DFT results

According to vdW-DF-cx, ordered Cs0.875Na0.125Te (space group Cm) (remark: doubtful: it includes the strain energy of another functional's geometry) has an energy of mixing ΔE_mix (reference states: NaTe and CsTe, both in space group Pbam) of 21.10 meV per atom.